First-principles data

Q: What does HSE06 give for ZrPtNi₃Pd (space group Cc) (remark: doubtful: it includes the strain energy of another functional's geometry)?
A: The ΔE vs. R3m order is -2.590 meV per atom.

Task: estimate the PBEsol+D3(BJ) result for Mg₃HgTeSe₃ (space group Imm2) (remark: doubtful: it includes the strain energy of another functional's geometry).
Answer: ΔE vs. R3m order 2.343 meV per atom

Task: estimate the PBEsol result for KNa₂Au₃AsP (space group P1).
Answer: ΔE vs. R3m order 0.625 meV per atom

Task: estimate the HSE12 result for Ga₃AlN₃P (space group R3m) (Cm-ordered, unlike-pair fraction 50%) (remark: doubtful: it includes the strain energy of another functional's geometry).
Answer: ΔE vs. R3m order -0.009 meV per atom

Q: What does MACE-MPA-0 (machine-learned potential) give for NbCo3NiAg (space group Cm) (Cm order with 33% unlike pairs)?
A: The ΔE vs. R3m order is -1.938 meV per atom.

Q: What does HSE06 give for PbGe₃Te₄ (space group Cm)?
A: The ΔE vs. R3m order is -13.43 meV per atom.

Task: estimate the r2SCAN result for WMoO₆ (space group P3m1) (P3m1-ordered, unlike-pair fraction 33%).
Answer: ΔE vs. R3m order -0.730 meV per atom

Task: estimate the MS1 result for In2AsSb (space group Ima2) (remark: doubtful: it includes the strain energy of another functional's geometry).
Answer: ΔE vs. R3m order -1.449 meV per atom

Q: What does GFN1-xTB (tight binding) give for Pb₇Se₃Te₄ (space group R-3m) (R-3m-ordered, unlike-pair fraction 43%)?
A: The ΔE vs. R3m order is -3.493 meV per atom.

Q: What does r2SCAN+D3(BJ) give for Bi₃InS₆ (space group R-3m) (R-3m-ordered, unlike-pair fraction 0%)?
A: The ΔE vs. R3m order is 6.453 meV per atom.

Q: What does LDA give for Mo₃WSe₈ (space group Cm) (remark: doubtful: it includes the strain energy of another functional's geometry)?
A: The ΔE vs. R3m order is -0.107 meV per atom.

Q: What does r2SCAN+rVV10 give for Ti₂Ta₂Ru₂Co₃Ni₃ (space group Cm) (remark: doubtful: it includes the strain energy of another functional's geometry)?
A: The ΔE vs. R3m order is -2.534 meV per atom.

Q: What does MACE-MPA-0 (machine-learned potential) give for TaTiNbW4Cr (space group R-3m) (R-3m order with 0% unlike pairs)?
A: The ΔE vs. R3m order is 1.970 meV per atom.

Q: What does r2SCAN give for Cs₂K₂CdAsP (space group R-3m) (R-3m-ordered, unlike-pair fraction 0%)?
A: The ΔE vs. R3m order is 0.000 meV per atom.

Q: What does HSE06 give for K₃TaSeTe₃ (space group Cmc2₁) (Cm-ordered, unlike-pair fraction 39%)?
A: The ΔE vs. R3m order is 1.919 meV per atom.

Q: What does SOGGA11 give for SrLaAsSe (space group P21/m) (remark: doubtful: it includes the strain energy of another functional's geometry)?
A: The ΔE vs. R3m order is -1.335 meV per atom.

Task: estimate the PBEsol result for Rb₃TaSeTe₃ (space group Cmc2₁) (Cm-ordered, unlike-pair fraction 40%) (remark: doubtful: the cells may differ in a second way, such as a distortion that only some of them made, so their differences needn't come from the stated change).
Answer: ΔE vs. R3m order -1.861 meV per atom

Q: What does HSE06 give for RaSrSTe (space group P2/m) (Pm order with 67% unlike pairs)?
A: The ΔE vs. R3m order is 37.22 meV per atom.

Task: estimate the HSE06 result for Bi₃SbTe₆ (space group R-3m) (R-3m-ordered, unlike-pair fraction 0%) (remark: doubtful: it includes the strain energy of another functional's geometry).
Answer: ΔE vs. R3m order -0.067 meV per atom

Task: estimate the PBEsol result for BaSr₃O₃ (space group Imm2).
Answer: ΔE vs. R3m order -1.051 meV per atom

Q: What does PET-OMat-S (machine-learned potential) give for Ca₃Cu₇MgZn (space group R-3m) (R-3m-ordered, unlike-pair fraction 0%)?
A: The ΔE vs. R3m order is 5.773 meV per atom.

Q: What does PBEsol give for AgInSe2 (space group Pm) (Pm order with 67% unlike pairs)?
A: The ΔE vs. R3m order is -54.55 meV per atom.

Task: estimate the r2SCAN result for Rb3K2CuAsP (space group R-3m) (R-3m order with 0% unlike pairs).
Answer: ΔE vs. R3m order 0.852 meV per atom

Task: estimate the PBEsol result for Ag₃NbSeTe₃ (space group R3m) (Cm-ordered, unlike-pair fraction 50%).
Answer: ΔE vs. R3m order 0.002 meV per atom

Task: estimate the PET-OMAD-S+D3(BJ) (machine-learned potential) result for Rb₃NbSe₃Te (space group Cm) (Cm-ordered, unlike-pair fraction 53%).
Answer: ΔE vs. R3m order -0.048 meV per atom

Q: What does PET-MAD-S 1.6 (machine-learned potential) give for WHf₃S₄Se₄ (space group Cm) (Cm-ordered, unlike-pair fraction 50%) (remark: doubtful: a label or description may not fit the structure that was computed)?
A: The ΔE vs. R3m order is 0.955 meV per atom.